Computed values

Crystal, Space group, Case, Functional, Remark, Result
CoSi2, Fm-3m, "fluorite-type structure, in uniaxial strain normal to (110), lateral lattice held", r2SCAN, past the first instability in r2SCAN, "in-plane normal stress σ_[001] at σ_max (+ for tension) 12.4 GPa; normal stress σ acting in the plane at 90° to [001], at the highest point of the stress-strain curve (σ > 0 in tension) 13.3 GPa; shortest Co–Si bond length at peak stress among bonds present in the unstrained crystal 2.35 Å; max. Co-Si interatomic distance at max. stress (zero-strain neighbor list) 2.64 Å; shortest interatomic distance d(Si–Si) at the highest stress for pairs that were neighbours before straining 2.49 Å; maximum Si-Si distance at maximum stress among pairs that are neighbors at zero strain 3.00 Å"
LiNbO3, R3c, "LiNbO3-type structure, in biaxial tension in (10-10), equal strains in the plane, free along its normal", r2SCAN, -, "in-plane normal stress σ_[-12-10] at σ_max (+ for tension) 8.30 GPa; normal stress σ acting in the plane at 90° to [-12-10], at the highest point of the stress-strain curve (σ > 0 in tension) 12.1 GPa"
lithium metatantalate, No. 161, "LiNbO3-type, uniaxial strain perpendicular to (0001), lateral lattice parameters fixed", r2SCAN, past the first instability in r2SCAN, "in-plane normal stress σ_[2-1-10] at σ_max (+ for tension) 5.68 GPa; normal stress σ acting in the plane at 90° to [2-1-10], at the highest point of the stress-strain curve (σ > 0 in tension) 5.68 GPa; shortest Ta–O bond length at peak stress among bonds present in the unstrained crystal 1.87 Å; max. Ta-O interatomic distance at max. stress (zero-strain neighbor list) 2.37 Å; shortest Li–O bond length at peak stress among bonds present in the unstrained crystal 2.2 Å; max. Li-O interatomic distance at max. stress (zero-strain neighbor list) 2.37 Å"
W, Im-3m, "in uniaxial strain normal to (100), lateral lattice held", r2SCAN, past the first instability in r2SCAN, "in-plane normal stress σ_[010] at σ_max (+ for tension) 38.6 GPa; normal stress σ acting in the plane at 90° to [010], at the highest point of the stress-strain curve (σ > 0 in tension) 38.6 GPa; shortest interatomic distance d(W–W) at the highest stress for pairs that were neighbours before straining 3.04 Å; maximum W-W distance at maximum stress among pairs that are neighbors at zero strain 4.12 Å"
elemental ruthenium, No. 194, "uniaxial strain ⊥ (0001), zero transverse strain", r2SCAN, past the first instability in r2SCAN, "in-plane normal stress σ_[2-1-10] at σ_max (+ for tension) 18.1 GPa; normal stress σ acting in the plane at 90° to [2-1-10], at the highest point of the stress-strain curve (σ > 0 in tension) 18.1 GPa; shortest interatomic distance d(Ru–Ru) at the highest stress for pairs that were neighbours before straining 2.7 Å; maximum Ru-Ru distance at maximum stress among pairs that are neighbors at zero strain 2.96 Å"
copper, No. 225, "uniaxial strain ⊥ (110), zero transverse strain", r2SCAN, past the first instability in r2SCAN, "in-plane normal stress σ_[001] at σ_max (+ for tension) 22.4 GPa; normal stress σ acting in the plane at 90° to [001], at the highest point of the stress-strain curve (σ > 0 in tension) 14.2 GPa; shortest interatomic distance d(Cu–Cu) at the highest stress for pairs that were neighbours before straining 2.53 Å; maximum Cu-Cu distance at maximum stress among pairs that are neighbors at zero strain 3.51 Å"
titanium(III) nitride, No. 225, "uniaxial strain ⊥ (110), zero transverse strain", r2SCAN, "run without spin, though a magnetic state lies lower at the highest stress; past the first instability in r2SCAN", "in-plane normal stress σ_[001] at σ_max (+ for tension) 36.2 GPa; normal stress σ acting in the plane at 90° to [001], at the highest point of the stress-strain curve (σ > 0 in tension) 15.3 GPa; shortest Ti–N bond length at peak stress among bonds present in the unstrained crystal 2.12 Å; max. Ti-N interatomic distance at max. stress (zero-strain neighbor list) 2.45 Å"